DFT results

At the r²SCAN level, BaIn₂O₄ [Pnma] shows a formation energy of -2.2 eV/atom.

At the r²SCAN level, the (11-20) facet of Y₆MoSb₂ [P-62m] shows a surface formation energy of 1.0 J m-2.

According to r²SCAN, the (110) facet of CdIn₂Zr₂S₈ [Imm2] has a surface formation energy of 0.3 J m-2.

At the r²SCAN level, NaAu₂In₃ [Cmcm] shows a bulk modulus B0 of 60 GPa.